r2SCAN+U run on MgNi10V2O16 (space group #166) (remark: the magnetic order is undecided) finished: largest atomic magnetic moment = 1.68 Bohr magnetons, saturation magnetisation μ_0M_s = 0.33 T, energy of the lowest non-ferromagnetic order relative to the ferromagnetic state = -84.4 meV per magnetic atom